Simulation summary

TiN(111), with a full layer of NH in the places of the next N, C atom (in CH3O3S, which has no bond to the surface; bonded to 3 H and S) of reacted MeSO3H (split into CH3O3S (with no bond to the surface) and H (on N)), coverage 1.08 per nm² by PBEsol ΔSCF on r2SCAN+rVV10 geometries (remark: not checked against measurements; an idealized termination; other products may be lower; the hole is probably overscreened in this small cell; a charge-transfer final state, so the main line may lie higher) → core-level C 1s binding-energy shift (relative to C bonded to 3 H and S in gaseous MeSO3H, after adding the adsorbate-free surface's work function) -3.46 eV
dehydrated amorphous SiO$_2$ with strained, exposed Si sites and 1.4 free OH/nm², C atom (in C8H11O2Si; bonded to H and 2 C; one of 5 alike) of reacted SiPh(OMe)3 (split into C8H11O2Si (on O) and CH3O (on Si)), surface coverage 0.69 nm⁻² by HSE06 ΔSCF on r2SCAN+rVV10 geometries (remark: not checked against measurements; one small patch, and a learned potential made the glass; the surface is metastable, as it has a lower form; other products may be lower) → core-level C 1s binding-energy shift (relative to C bonded to H and 2 C in gaseous SiPh(OMe)3, a mean over 5 such atoms) -0.61 eV
clean β-Si$_3$N$_4$(0001) surface, C atom (in C2H5; bonded to 2 H and C, and to Si of the surface; one of 2 alike) of reacted GaEt3 (split into C2H5Ga (on N) and 2 × C2H5 (on Si)), surface coverage 0.67 nm⁻² by PBEsol ΔSCF on r2SCAN+rVV10 geometries (remark: not checked against measurements; the surface is metastable, as it has a lower form; other products may be lower) → core-level binding-energy shift of C 1s with respect to C bonded to 2 H, C and Ga in GaEt3 vapor -0.37 eV
Si$_{0.5}$Ge$_{0.5}$(100)-(2×1) with the dangling bond of every dimer atom saturated by one H, C atom (in C4H9O; bonded to 2 H and 2 C; one of 2 alike) of reacted butanal (turned into C4H9O (with H from the slab, on Si)), surface coverage 0.82 nm⁻² by PBEsol ΔSCF on r2SCAN+rVV10 geometries (remark: not checked against measurements; one random arrangement of the alloy; other products may be lower) → core-level C 1s binding-energy shift (relative to C bonded to 2 H and 2 C in gaseous butanal, a mean over 2 such atoms) -1.86 eV